Computed values

formula & symmetry & functional & bulk modulus K [GPa] \\
\hline
Ru4LiGaGe2 & P4/mmm & PET-OMat-S (machine-learned potential) & 187 \\